formula & space group & system & method & result \\
\hline
As$_4$IrNiRu$_2$Sr$_2$ & C222, #21 & (010) in-plane biaxial strain of -2.4% & DFT (r2SCAN) & lowest optical phonon at the zone centre (negative if imaginary) 30.53 cm⁻¹ \\
AlCdPSe & R3m, #160 & - & DFT (PBEsol) & bulk modulus 68 GPa \\